First-principles data

compound	space group	theory	theoretical absorption onset energy minus bandgap [eV]	photon energy at which the direct absorption coefficient reaches 10 μm⁻¹ [eV]	α_direct at λ = 589 nm [per μm]	limiting efficiency of a 0.5-micrometre-thick solar cell based on the direct absorption spectrum [%]
Cs3Zr7BCl20	R-3c	r2SCAN+rVV10 shifted to the HSE06 gap	0.03	2.05	11	15.7
AgHg2AlS4	I-42m	r2SCAN shifted to the HSE06 gap	0.10	2.93	5.3	28.1